{"compound": "SnSi5C6", "space_group": "R3", "method": "PET-OMat-S (machine-learned potential)", "mean atomic volume [Å³ per atom]": 11.4}